Computed values

With r2SCAN, we obtain for an Al–In defect pair (Al_Zn–In_Zn) in cubic zinc selenide (in the q = 0 charge state) a Se Bader charge (one atom, 4.6 Å from the defect center) of -0.98 e, a Zn Bader charge (one atom, 4.7 Å from the defect center) of 0.80 e, a Zn Bader charge averaged over 2 atoms located 5.0 Å from the center of the defect of 0.80 e and a Zn Bader charge (one atom, 5.4 Å from the defect center) of 0.80 e.